r2SCAN on r2SCAN+rVV10 geometries gives a surface Co atom (bonded to 9 Co, and to O of the adsorbate; 0.2 Å above the adsorbate-free surface's top heavy atom) beside intact adsorbed EtOH on bare Co(0001) slab (θ = 1.19 nm⁻²) a Bader charge of Co (ground state) of 0.17 e, a Bader charge of Co (with the core hole, counting its charge) of 0.05 e, a local spin moment of Co (ground state) of 1.88 μB and a local spin moment of Co (with the core hole) of 0.58 μB. r2SCAN on r2SCAN+rVV10 geometries gives a surface Co atom (bonded to 7 Si, and to Cl of the adsorbate; 0.5 Å below the adsorbate-free surface's top heavy atom) beside reacted SiMeCl3 (split into CH3Cl2Si (on Co and Si) and Cl (on Co and Si)) on bare CoSi₂(111) slab whose topmost trilayer is Si–Co–Si (θ = 0.91 nm⁻²) (remark: other products may be lower) a Bader charge of Co (ground state) of -0.78 e and a Bader charge of Co (with the core hole, counting its charge) of -0.53 e.